Computed values

PET-OMAD-S (machine-learned potential) gives orthorhombic CdGePAs [#24] an orientation-averaged phonon thermal conductivity at 300 K of 7.278 W/m-K and an average lattice thermal conductivity of the isotopically pure crystal at 300 K of 7.433 W/m-K. MS2 predicts that ScMnRhPt [F-43m] has a net magnetization of 1.20 μB/atom. r2SCAN gives hexagonal LaPdSn [#189] (+3% uniaxial deformation along [11-20]) a mean lateral strain ε_lat of -0.854 %. BEEF-vdW gives Te2Se [P63mc] a frequency of the lowest Γ-point optical mode (negative values denote imaginary frequencies) of 16.98 cm⁻¹. r2SCAN predicts that tetragonal ZrInZn2 [#119] has an average volume per atom of 18.7 Å³/atom. PBEsol predicts that Ca8Cu3Ag [P422] has an average volume per atom of 27.9 Å³/atom. HSE06 predicts that tetragonal Rb2CaCl2I2 [#139] (at 3 GPa) has a calculated energy gap of 5.56 eV. r2SCAN predicts that tetragonal RhCu2Ga [#123] has a cell parameter a of 3.598 angstrom, a c of 3.910 angstrom, a mass density of 9.836 g cm⁻³ and a mean nearest-neighbor separation of 2.544 angstrom.